Formula & Space group & Functional & Remark & Bulk over shear modulus & Longitudinal sound speed [km/s] & Transverse sound speed [km/s] & Mean sound speed [km/s] & Debye temperature [K] & Minimum lattice thermal conductivity [W/(m K)] & measured \\
\hline
Sr₂ZrPt₄Ga₃ & P-4m2 & DFT (r2SCAN) & metallic, and in good metals electrons carry most of the heat & 4.45 & 3.44 & 1.43 & 1.62 & 176 & 0.47 & - \\
Sr₂Ca₆Rh & Fm-3m & DFT (r2SCAN) & metallic, and in good metals electrons carry most of the heat & 1.91 & 3.52 & 1.96 & 2.18 & 188 & 0.35 & - \\
Sr₅Ti₅O₁₃ & P-1 & r²SCAN+U & - & 1.86 & 6.91 & 3.87 & 4.30 & 542 & 1.5 & - \\
Ca₂Pd₃PtSi₄ & P-4m2 & DFT (r2SCAN) & metallic, and in good metals electrons carry most of the heat & 3.28 & 4.93 & 2.30 & 2.59 & 297 & 0.79 & - \\
ScNbZn6 & P4/mmm & DFT (r2SCAN) & metallic, and in good metals electrons carry most of the heat & 1.87 & 5.06 & 2.83 & 3.15 & 375 & 0.96 & - \\
SrRuO₄ & I4₁/amd & DFT (r2SCAN) & - & 3.52 & 4.60 & 2.09 & 2.36 & 275 & 0.75 & - \\
Ca₂TiIr₄Si₃ & P-4m2 & DFT (r2SCAN) & metallic, and in good metals electrons carry most of the heat & 2.43 & 5.11 & 2.63 & 2.95 & 340 & 0.87 & - \\
3R-silver chromite & - & r²SCAN+U & - & 3.27 & 5.87 & 2.74 & 3.08 & 401 & 1.2 & - \\
Sc₃Zr₂Co₂ & C2/m & DFT (r2SCAN) & metallic, and in good metals electrons carry most of the heat & 2.11 & 5.01 & 2.70 & 3.01 & 333 & 0.80 & - \\
Ti4NbZn & C2/m & DFT (r2SCAN) & metallic, and in good metals electrons carry most of the heat & 2.46 & 5.65 & 2.90 & 3.25 & 379 & 0.98 & - \\
Mg₃Ni₇B₂ & R-3m & DFT (r2SCAN) & metallic, and in good metals electrons carry most of the heat & 2.08 & 6.31 & 3.42 & 3.81 & 501 & 1.4 & - \\
PrIn2Cl5 & Pnma & r²SCAN+rVV10 & - & 2.26 & 3.08 & 1.62 & 1.82 & 179 & 0.38 & - \\
niobium dioxide & P-1 & DFT (r2SCAN) & metallic, and in good metals electrons carry most of the heat & 1.92 & 6.58 & 3.65 & 4.06 & 518 & 1.4 & NbO2 (low-temperature phase (distorted rutile), I41/a): Debye temperature = 596 K (from elastic constants); NbO2 (tetragonal, I41/a): longitudinal speed of sound = 7.832 km/s (296 K, Hill average from single-crystal constants, ultrasonic pulse), transverse speed of sound = 4.069 km/s (298 K, Hill average from single-crystal constants, ultrasonic pulse) \\
Sr2Pt2Ag & Immm & DFT (r2SCAN) & metallic, and in good metals electrons carry most of the heat & 2.68 & 3.47 & 1.73 & 1.94 & 200 & 0.46 & - \\
K₄Ge₉O₂₀ & I4₁/a & DFT (r2SCAN) & - & 1.68 & 5.18 & 2.98 & 3.31 & 407 & 1.1 & - \\
Y₂Pd₂Ga & Immm & DFT (r2SCAN) & metallic, and in good metals electrons carry most of the heat & 3.26 & 4.41 & 2.06 & 2.32 & 251 & 0.63 & - \\
zircon-type cerium vanadate & - & r²SCAN+U & - & 3.05 & 5.86 & 2.80 & 3.15 & 382 & 1.1 & - \\
hexagonal perovskite Ba₃MgIr₂O₉ & - & DFT (r2SCAN) & - & 2.07 & 5.04 & 2.73 & 3.05 & 380 & 1.0 & - \\
Y3Mg2Au4 & Amm2 & DFT (r2SCAN) & metallic, and in good metals electrons carry most of the heat & 3.15 & 3.63 & 1.71 & 1.93 & 205 & 0.50 & - \\
YScMg₆ & P4/mmm & DFT (r2SCAN) & metallic, and in good metals electrons carry most of the heat & 2.38 & 5.30 & 2.75 & 3.08 & 317 & 0.72 & - \\
CuIn2F8 & C2/m & DFT (r2SCAN) & - & 2.51 & 4.63 & 2.36 & 2.65 & 339 & 0.96 & - \\
C₁₂H₁₂CdN₄O₅S & P-1 & r²SCAN+rVV10 & - & 3.27 & 3.37 & 1.57 & 1.77 & 239 & 0.75 & - \\
Ag2HgSiS4 & I-42m & DFT (r2SCAN) & - & 3.79 & 4.00 & 1.77 & 1.99 & 211 & 0.53 & - \\
Ta2V3Cu & P63/mmc & DFT (r2SCAN) & metallic, and in good metals electrons carry most of the heat & 2.63 & 5.31 & 2.66 & 2.99 & 364 & 0.99 & - \\